Formula; System; Functional; Remark; Bader charge on N in the ground state [e]; Bader charge of N with the core hole (hole charge included) [e]; Screening electrons gained by the adsorbate with the core hole (Bader count, which overstates charge transfer)
hydroxylated monoclinic (-111) HfO2 with surface densities of 2.3 × 10¹⁴ cm⁻² terminal OH, 2.3 × 10¹⁴ cm⁻² bridging OH and 2.3 × 10¹⁴ cm⁻² H2O; "N atom (in C6H18N3Sn; bonded to 2 C and Sn, and to Hf of the surface) of the adsorbed product of the step O-H* + Sn(NMe2)4 → O-Sn(NMe2)3* + HNMe2, surface concentration Γ = 0.76 nm⁻²"; r²SCAN on r²SCAN+rVV10 geometries; the product may have lower forms; -1.27; -1.20; 0.22